Calculated properties

Within r²SCAN, the Fe$_3$Mn$_2$(11-3) surface [C2/c] is found to have an E$_{surf}$ of 1.85 J/m².
Sc4Bi3Se [Cmmm] was studied in the Boltzmann equation for a metal (r2SCAN, scaled by Ziman's formula, with PBEsol's spin-orbit correction), where its phonon-limited electrical resistivity at 77 K from the Ziman formula equals 5.72 uOhm cm.
Within r2SCAN+U, Ba$_2$Cu$_7$As$_6$O$_{24}$ [P-1] is found to have a calculated Kane energy at the minimum direct band gap of 0.00 eV, a calculated blueshift of the optical absorption onset from the electronic band gap of 0.17 eV, a birefringence value (Δn) at λ = 589 nm of 0.233 and a refractive index at 589 nm of 2.18.
Within perturbation theory (r2SCAN), Ba2(CN2)F2 [Cmce] (temperature: 900, bands: hse06, carriers: holes, doping: 19) is found to have an ε$_∞$ (AMSET input) of 3.0.
Within r²SCAN, Y$_4$AsS$_2$ [Cmcm] is found to have a cell volume per atom of 23.5 Å³ per atom.
GaSc [Pm-3m] was studied in r²SCAN, where its shear elastic modulus equals 36 GPa and its Young's modulus of elasticity equals 94 GPa.
MnMgBi$_2$O$_6$ [P2$_1$/c] was studied in r²SCAN, where its shear elastic modulus equals 71 GPa and its Young's modulus of elasticity equals 179 GPa.
the Mo$_2$Ho$_2$C$_3$(20-1) surface [C2/m] was studied in r²SCAN, where its E$_{surf}$ equals 2.16 J/m².
SrBi2Se4 [R-3m] was studied in AMSET without the carriers' screening of phonons (r2SCAN's bands fitted to HSE06's, with spin-orbit coupling), where its relative contribution of polar optical phonons to electron scattering in the pure crystal at 600 K equals 98 %, its n-type power factor anisotropy at 600 K (AMSET, best-axis peak over worst-axis value at the same doping) equals 5.3, its peak n-type thermoelectric power factor S²σ at 600 K along the most favorable axis, from AMSET equals 3.4 μW/(cm K²), its electrical conductivity σ calculated with AMSET for 10¹⁹ cm⁻³ electron doping at 600 K equals 82 S/cm and its AMSET carrier mobility at an n-type doping level of 10¹⁹ cm⁻³ and T = 600 K equals 51 cm² V⁻¹ s⁻¹.
Within HSE, CuBaSiTe$_3$ [Pc] is found to have a calculated band gap of 2.15 eV. Experiment gives CuBaSiTe3 (monoclinic) a band gap of 1.65 eV.
Mo5Ge3 [I4/mcm] was studied in r²SCAN, where its crystal density equals 9.64 g/cc, its signed distance to the hull of all other phases (positive above) equals 47 meV per atom, its E$_{coh}$ equals 5.08 eV per atom and its Fermi-level density of states equals 0.53 per eV per atom.
the Ru$_3$Si(001) surface [P4/mmm] was studied in r²SCAN, where its E$_{surf}$ equals 2.52 J/m².
Within r²SCAN, CoTmSi$_2$ [Cmcm] is found to have a shear elastic modulus of 64 GPa and a Young's modulus of elasticity of 167 GPa.
Within r2SCAN+rVV10, for one domain at 0 K, cadmium(II) telluride (CdTe) is found to have an abs(d$_{33}$) of 0.0 pC/N.
Within HSE, CrScTeO$_6$ [P-31c] (remark: without scattering by spins) is found to have an a-axis lattice thermal conductivity at room temperature (BTE, HSE06) of 15.17 W m⁻¹ K⁻¹, a κ$_L$ along b at room temperature (BTE, HSE06) of 15.17 W m⁻¹ K⁻¹, a lattice part of the thermal conductivity parallel to c at room temperature (Boltzmann transport theory, HSE06 hybrid DFT) of 10.52 W m⁻¹ K⁻¹, an average isotopically pure lattice thermal conductivity at room temperature (BTE, HSE06) of 13.85 W m⁻¹ K⁻¹ and a largest eigenvalue of the κ$_l$ tensor at room temperature (HSE06 + BTE) of 15.17 W m⁻¹ K⁻¹.
gadolinium bromide tungstate (GdWO$_4$Br) [P-1] was studied in r2SCAN+U (remark: the magnetic order is undecided), where its magnetization M equals 0.00 Bohr magnetons per atom.
Within Boltzmann equation in the hybrid HSE06, Cd$_4$OSe$_3$ [P-43m] is found to have a fractional contribution of the wave-like channel to κ$_{ph}$ at room temperature (BTE, HSE06 force constants) of 3.19 %, a HSE06 Boltzmann-transport lattice thermal conductivity anisotropy (highest/lowest direction) at room temperature of 1.00, a lattice thermal conductivity along the least conductive direction at room temperature (BTE, HSE06) of 3.35 W m⁻¹ K⁻¹, an average phonon linewidth as a percentage of frequency at room temperature from a BTE calculation at the HSE06 level of 2.51 %, a HSE06-BTE ⟨κ$_l$⟩ at room temperature of 3.35 W m⁻¹ K⁻¹ and an average lattice thermal conductivity at room temperature for a grain size of 20 nm (HSE06) of 1.23 W m⁻¹ K⁻¹.
Within r²SCAN, SnK$_4$Se$_4$ [Pnma] is found to have a high-frequency dielectric constant ε$_∞$ of 3.79.
DyNbO4 [I41/a] was studied in PBE0, where its cell volume per atom equals 12.3 Å³ per atom.
Within an optimally tuned hybrid with spin-orbit coupling, ZnHgS$_2$ [R3m] is found to have a calculated band gap of 1.69 eV.
Within Meep, on r2SCAN, Co$_7$V [Fm-3m] is found to have an extinction ratio of the wire-grid polariser at a wavelength of 365 nm of 34.6 dB and a transmission of the wire grid at 365 nm of 70 %.
the Zn$_3$MgO$_4$(110) surface [Pmn2$_1$] was studied in r²SCAN, where its E$_{surf}$ equals 1.19 J/m².
Within r2SCAN+U, pseudobrookite-type ferrous dititanate is found to have a thermal-conductivity-weighted median phonon mean free path Λ$_{50}$ at room temperature (Boltzmann transport, r2SCAN with Hubbard U) of 54.2 nm, a Γ$_{4ph}$/Γ$_{total}$ of heat-carrying phonons at room temperature (r2SCAN+U, BTE) of 8.3 % and a gain in phonon thermal conductivity at room temperature with a single isotope per element (r2SCAN with a Hubbard U) of 0.24 %.
Within r2SCAN+D4, Bi2Se [P-3m1] is found to have a bulk modulus B of 34 GPa.